zinc-blende GaSb (space group F-43m)
functional: PBEsol
empirical-model Hv: 4.670 GPa
longitudinal acoustic velocity (polycrystalline average): 4.111 km s⁻¹
shear sound speed (polycrystalline): 2.356 km s⁻¹
θD^el: 255.0 K
lab value: microindentation hardness 469 kgf/mm², longitudinal speed of sound 4.3 km/s, transverse speed of sound 2.52 km/s, Debye temperature 265 K (bulk value)